According to r²SCAN, an O atom (bonded to 1 In, 1 Ga and 1 Zn; 2.44 Å from the defect) at an O vacancy holding one H (charge -1; as H on metal; the missing O was bonded to 1 Ga and 2 Zn; nearest metals Ga at 1.6 Å, Zn at 2.4 Å, Zn at 2.8 Å, Zn at 3.3 Å and Ga at 3.3 Å) in low-density non-crystalline InGaZnO4 (mass density 5.53 g/cm³) (remark: such values missed their lab check; a learned potential made the glass; metals trap two of the electrons, and in HSE06 such forms are almost never as stable as charge +1) has a ¹⁷O quadrupolar coupling constant C_Q of 4.34 MHz and an electric field gradient asymmetry parameter of 0.63. At the HSE06 on r2SCAN geometries level, a Zn atom (bonded to 4 O at 1.92 to 2.03 Å) in amorphous indium-zinc oxide (1:3 In:Zn) (pristine, quenched model 1) (remark: such values missed their lab check; a learned potential made the glass) shows a ⁶⁷Zn quadrupolar coupling constant C_Q of -15.6 MHz. According to rev-vdW-DF2, the reaction Si2H6* → 2 SiH3* on Si-terminated C54-TiSi2(111) precovered with 8.8 Si per nm² (A = 1.36 nm²) has a silicon–silicon distance in the transition structure (bond being broken) of 2.58 Å, a magnitude of the TS imaginary frequency with the slab atoms held fixed of 195 cm-1, a net QTAIM charge on the adsorbate in the transition state of 0.16 e and a ZPVE correction to the forward barrier height of -0.04 eV. At the r2SCAN+rVV10 level, a freestanding ZrO2 membrane with (110) faces and 7 cation layers, derived from the monoclinic P21/c polymorph (adsorbate-free) (remark: not checked against measurements) shows an avg. bond length (cation layer no. 7 from the higher-vacuum-level surface) of 2.079 Å. According to transition-state theory on r2SCAN+rVV10 (no better than guessing on published processes), the initial uptake of HfCl4 after the inhibitor butylphosphonic acid (100 Pa; a layer with a one-molecule gap in each cell wherever it stays) on bare Cu(111) surface relative to amorphous Ta2O5 with 4.7 OH nm⁻² (gas-phase precursor at a pressure of 10 Pa) (remark: this method missed its lab check on sticking probabilities; first steps on ideal surfaces, not a film's selectivity; one patch of a glass that a learned potential made; the slab has a lower form; this approach missed its lab check on selectivity; uptake on Cu(111) is rough; uptake on Ta2O5 is rough) has a decadic logarithm of the uptake rate ratio r(Cu(111))/r(Ta2O5) at 150 °C of -9.8, a decadic logarithm of the uptake rate ratio r(Cu(111))/r(Ta2O5) at 250 °C of -8.8 and a decadic logarithm of the uptake rate ratio r(Cu(111))/r(Ta2O5) at 350 °C of -8.1. At the HSE06 on r2SCAN geometries level, an O atom (bonded to 1 In and 2 Ga at 1.88 to 2.14 Å) in amorphous indium-gallium oxide (1:1 In:Ga) (pristine, quenched model 2) (remark: such values missed their lab check; a learned potential made the glass) shows a ¹⁷O quadrupolar coupling constant C_Q of 4.89 MHz. At the B3LYP-D4/C-PCM level, the second saddle point on the path by which water cleaves the Si–Ge bond of the SiGe model compound SiH(SiH3)2-GeH3 in aqueous solution (3 further explicit waters, in pure water, direct path with no adduct; at this point: H transfer) shows an internuclear distance of the scissile Si–Ge bond to the leaving group of 3.582 Å and a magnitude of the imaginary frequency ν‡ of 488 cm-1. According to RPBE, a Zn-vacancy complex (V_Nb–Zn_Nb) in body-centered cubic columbium (in the lowest-energy configuration along its migration path) (remark: the same calculation in PBEsol missed its lab check) has a P_min, lowest principal value of the elastic dipole tensor P_ij (P > 0 for expansion) of -12.4 eV, a middle principal value of the elastic dipole tensor P_ij (positive = expands the crystal) of -12.4 eV and a largest eigenvalue of the defect force-dipole tensor (positive when the defect expands the lattice) of -9.8 eV. At the rev-vdW-DF2 level, the reaction Si2H6* + Cl* → SiH3SiH2* + HCl* on Si-terminated tetragonal WSi2(112) (remark: not checked against measurements) shows a Δ_rE for separately adsorbed species of 0.59 eV. According to RPBE-D3//r2SCAN+rVV10, AlMe2(OiPr) adsorbed on amorphous SiO2 with 4.1 OH per nm² (not dissociated, surface concentration 0.69E14 cm-2) (remark: the same calculation in r2SCAN+rVV10 missed its lab check; one small patch, and a learned potential made the glass; counts from the monomer, though the vapour can be largely dimers; the surface is metastable, as it has a lower form; at best metastable, as a reacted form is lower in r2SCAN+rVV10) has an adsorption energy (negative if bound) of -1.48 eV. At the PBEsol on r2SCAN geometries level, glide on (111) with slip vector 1/6[11-2] in aluminium (Fm-3m) (biaxially compressed by 2% in the plane) (remark: not checked against measurements) shows a γ_usf with in-plane atomic positions held fixed and relaxation along the plane normal of 167 mJ/m² and a generalized stacking fault energy (GSFE) at the end of the slip path, relaxed only normal to the fault plane of 125 mJ/m². According to PBE0-D3(BJ), the gas-phase reaction TaEt5 → TaHEt4 + C2H4 (remark: not checked against measurements) has a heat of reaction at 298 K (ΔH, negative if exothermic) of 114.1 kJ/mol and a ΔS_rxn at 298 K and 1 bar of 164 J/(mol K). According to rev-vdW-DF2, the atomic F adsorbate on the Cu(111) slab (2.0 fluorine atoms per square nanometre, energetically most favourable site) has a F vibrational frequency (lowest of three modes, frozen lattice) of 126 cm-1, a ν_mid(F) (middle of 3 modes, fixed host) of 136 cm-1 and a F vib. freq. (fixed host, max. of 3 modes) of 288 cm-1. At the ωB97X-D3(BJ) level, gaseous SiHFClBr (name: bromochlorofluorosilane) shows a zero-point energy of 0.411 eV, a lowest harmonic frequency of 153 cm-1 and an ω_max (harmonic) of 2345 cm-1. At the r2SCAN+rVV10 level, a Hf atom (bonded to 3 N and 5 C, and to 2 O of the surface) of intact adsorbed HfCp(NMe2)3 on Mo(110)-(2×1)-O (θ = 1/2, 3-fold hollow sites) (at a coverage of 0.89/nm²) (remark: at best metastable, as a reacted form is lower) shows a vertical distance above the highest heavy atom of the adsorbate-free surface of 2.1 Å. At the B2GP-PLYP-D3(BJ)//ωB97X-D3(BJ) level, dissociative electron attachment to gas-phase IrCl(CO) yielding Ir(CO)⁻ + Cl (remark: not checked against measurements; includes a large, rough spin-orbit shift) shows a thermochemical threshold at 0 K of 1.78 eV.